DFT results

| compound | system | functional | remark | ¹⁷O NMR quadrupolar coupling parameter C_Q [MHz] |
|---|---|---|---|---|
| low-density amorphous structure of InGaZnO₄ at 5.53 grams per cubic centimetre | O atom (bonded to 1 In and 3 Ga at 1.88 to 2.62 Å), defect-free quenched configuration #7 | HSE06 on r2SCAN geometries | such values missed their lab check; a learned potential made the glass; the sign means little, as η is near 1 | -3.75 |